DFT results

DFT-PBE predicts that WS3 (Pm-3m) (remark: doubtful) has an energy relative to the P6/mmm phase of 44.01 meV per atom.